{"formula": "orthorhombic Ba₂CoCuN₂", "sg": "Pmmm", "case": "same cell size and shape as Ca₂CoCuN₂", "xc": "vdW-DF2", "mean density of states in a window of roughly ±0.4 eV centred on E_F [states/eV per atom]": 0.479}
{"formula": "monoclinic Ni₈As₂P", "sg": "C2/m", "case": "biaxial ε_∥ = +0.8%, (001) plane", "xc": "HISS", "mean density of states in a window of roughly ±0.4 eV centred on E_F [states/eV per atom]": 0.286}